DFT results

MS0 predicts that LuCuO₂ (space group R-3m) (-1% (10-10) biaxial strain) has a volume of 14.4 Å³ per atom.